Computed values

| Compound | Space group | System | Theory | Remark | Result |
|---|---|---|---|---|---|
| Ag3PSe4 | Pmn21 | (100) surface, 11.8 Å film | HLE17 | - | valence band maximum below the vacuum level 6.65 eV |
| Ta5GaB2 | Fmmm | neutral Ga vacancy, 32-atom cell | PBEsol | - | density of electronic states g(E) within roughly 0.4 eV on either side of the Fermi level 0.576 states/eV per atom |
| LaRhP | No. 109 | substitutional Ba on the La site, 1 out of 10 | PBEsol | - | density of electronic states g(E) within roughly 0.4 eV on either side of the Fermi level 0.585 states/eV per atom |
| Gd5V2O12 | No. 5 | neutral vacant O site (site 6 of 6), 38-atom simulation cell | TASK | - | total magnetic moment per cell 74 Bohr magnetons; maximum local spin moment 6.750 Bohr magnetons |
| TiV2Si6 | No. 21 | - | r²SCAN+D3(BJ)-ATM | - | formation energy from the elements -0.53 eV/atom |
| In4P3Sb | - | (11-20) film, about 11 Å thick ({110} on the underlying cubic axes), with Bi for the outermost Sb | HSE12s | - | computed band gap 1.19 eV |
| NiTeS2 | No. 166 | - | PBEsol | - | density of electronic states g(E) within roughly 0.2 eV on either side of the Fermi level 0.697 states/eV per atom; Fermi-surface average of v_F 5.253 10⁵ m/s; elastic tensor component C11 106.0 GPa; elastic tensor component C12 87.81 GPa; elastic tensor component C13 57.56 GPa; elastic tensor component C33 195.2 GPa |
| B5N4As | Imm2 | Al substituting for B (next to 3 N), 1 in 25 | HSE06 | doubtful: the cell isn't fully relaxed | substitution energy 1.31 eV |
| La2Co3Ir | No. 166 | - | PBEsol | - | polycrystalline longitudinal sound velocity 4.237 km s⁻¹; transverse elastic wave velocity in the polycrystal 1.873 km s⁻¹; Debye characteristic temperature from elastic data 249.2 K |
| MnSbS2Cl | Pnma | (010) surface, 5.7 Å film | PBEsol | not the ground state | surface energy per unit area 0.58 J m-2 |
| In4B4P2SbAs5 | I-42m | - | MS-PBEl | doubtful: the gap is so narrow that the bands may be crossed or inverted | computed band gap 0.09 eV |
| HfSn4SSe9 | No. 8 | sheet, 1L | r²SCAN+D3(BJ) | doubtful | valence band maximum below the vacuum level 6.17 eV |
| HfTaV2Ge2 | P4mm | neutral Ta vacancy, 24-atom cell | HSE06 | - | density of electronic states g(E) within roughly 0.4 eV on either side of the Fermi level 0.391 states/eV per atom |
| Hf3NbTi2C6 | No. 12 | neutral Hf on the Ti site, 24-atom simulation cell | HSEsol | - | density of electronic states g(E) within roughly 0.4 eV on either side of the Fermi level 0.140 states/eV per atom |
| (111)-oriented Pt3In8Ga surface | No. 221 | 7.4 Å thick film | HSE06 | - | computed band gap 0.00 eV |
| (010)-oriented LaCrS3 surface | No. 62 | 5.7 Å thick film | PBEsol | - | vacuum work function 4.71 eV |